Simulation summary

| crystal | symmetry | case | functional | remark | result | observed |
|---|---|---|---|---|---|---|
| NiMnIn2O6 | P21/c | - | r2SCAN+U | - | elastic shear modulus 87 GPa; Young's modulus 227 GPa | - |
| monoclinic Se1 Te5 | P2/c | - | r2SCAN | - | net magnetization 0.00 μ_B/atom | - |
| rhombohedral Al6 Cu3 Sr2 Zn8(0001) surface | R-3m | - | PBEsol | - | surface energy γ 1.07 J m⁻² | - |
| rhombohedral Be15 O16 Zn1 | R3m | - | HSE06 | - | calculated direct band gap 3.71 eV | - |
| δ-MoN | P6_3mc | - | r2SCAN+rVV10 | - | net magnetization 0.00 μ_B/atom | - |
| trigonal Ba1 O8 Re2 | P-3 | - | HSE06 | - | calculated direct band gap 5.96 eV | - |
| MoO3-II | P21/m | - | r2SCAN+U, an upper bound | - | ferroelectric double-well depth 0.0 meV atom⁻¹; ferroelectric switching barrier 0.0 meV atom⁻¹ | - |
| TiFeCoAl | F-43m | temperature: 300, carriers: electrons, doping: 19 | AMSET, without screening, in r2SCAN with spin-orbit coupling | - | n-type carrier mobility at room temperature computed with AMSET 184 cm² V⁻¹ s⁻¹; S (AMSET, ne = 10¹⁹ cm⁻³, T = 300 K) -469 μV K⁻¹; n-type PF_max at room temperature calculated with AMSET 144.2 μW/(cm K²) | - |
| Li2AcAlS4 | I-42m | - | r2SCAN | - | formation energy per atom -1.82 eV atom⁻¹ | - |
| orthorhombic Ga2 S3 | Imm2 | - | r2SCAN | - | formation energy per atom -0.81 eV atom⁻¹ | Ga2 S3 (Cc): formation enthalpy = -122.8 kcal/mol (298 K) |
| orthorhombic O1 Pb1 | Ibam | - | r2SCAN with the gap of HSE06, with independent particles | - | extinction coefficient κ of the film at a wavelength of 248 nm 1.44; refractive index n of the film at 248 nm 2.83 | - |
| hexagonal Ge1 N1 Na1(0001) surface | P6_3mc | - | r2SCAN | may be polar | surface energy γ 0.87 J m⁻² | - |
| LaInW2O8 | I-4 | - | r2SCAN | - | formation energy per atom -2.50 eV atom⁻¹ | - |
| cubic S3 Sc3 Se1 | I4_132 | - | r2SCAN | - | formation energy per atom -2.11 eV atom⁻¹ | - |
| hexagonal Bi2 S3(10-13) surface | P6_3mc | - | r2SCAN+rVV10 | - | surface energy γ 0.55 J m⁻² | - |
| rhombohedral Al7 Sb9 | R3m | - | r2SCAN+rVV10 | - | net magnetization 0.00 μ_B/atom | - |
| monoclinic K2 S4 Si1 Zn1 | C2/c | temperature: 300 | Boltzmann equation in r2SCAN | - | isotropic average of the lattice thermal conductivity at room temperature at the r2SCAN level 0.75 W m⁻¹ K⁻¹; r2SCAN BTE phonon thermal conductivity κph in the direction of poorest heat conduction at room temperature 0.36 W m⁻¹ K⁻¹; r2SCAN Boltzmann-transport lattice thermal conductivity anisotropy (highest/lowest direction) at room temperature 3.77; average phonon linewidth-to-frequency ratio at room temperature from the Boltzmann transport equation with r2SCAN 7.40 %; proportion of κL due to wave-like phonon tunnelling at room temperature (Boltzmann equation, r2SCAN) 28.00 % | - |
| cubic Fe2 Mn1 V1 | Fm-3m | - | r2SCAN | - | maximum local magnetic moment 2.92 μB; saturation magnetic polarisation Js 1.28 T; absolute DOS spin polarization at EF 46 % | - |
| monoclinic CeCmO4 | P2_1/m | - | r2SCAN | - | cell volume per atom 12.6 A^3/atom | - |
| orthorhombic Nb1 Ti1 | Pnma | - | r2SCAN+D4 | - | cell volume per atom 17.5 A^3/atom | - |
| cubic Bi1 Na1 Te2 | Fd-3m | temperature: 600, bands: hse06, carriers: holes, doping: 19 | strained cells' levels (r2SCAN, without spin-orbit coupling) | - | valence-band deformation potential 0.8 eV | - |
| cubic C3 Sc2 | I-43d | - | r2SCAN | - | mass density 3.69 g/cm3; formation energy with respect to competing phases 129 meV atom⁻¹; cohesive energy of the solid 6.57 eV atom⁻¹; electronic DOS g(EF) 0.20 per eV per atom | - |
| beta-SnS | Cmcm | - | HSE06 with spin-orbit coupling | - | calculated energy band gap 0.55 eV | SnS (orthorhombic distorted rocksalt): band gap = 1.1 eV |
| SnSb2Te4 | R-3m | - | rev-vdW-DF2 | - | calculated energy band gap 0.00 eV | - |